Computed values

DFT-LDA predicts that Rh3Mn2Sb (P-3m1) has a density of states N(E) averaged over approximately EF ± 0.4 eV of 0.732 states/eV per atom, a spin polarisation of the electronic states near the Fermi level of -20.19 % and a maximum atom-resolved spin moment of 3.630 Bohr magnetons.